First-principles data

Compound; Case; Functional; Remark; Apparent activation barrier, referenced to the gas-phase reactant [eV]
H2O* dissociation to OH* + H* on CH2CHCHCH2/Mo(110) with 1.8 CH2CHCHCH2 species/nm²; surface cell area 1.12 nm²; rev-vdW-DF2; "this method missed its lab check on clean surfaces' barriers; the layer has a lower arrangement that the search missed; any barrier to entering the layer is left out"; -0.27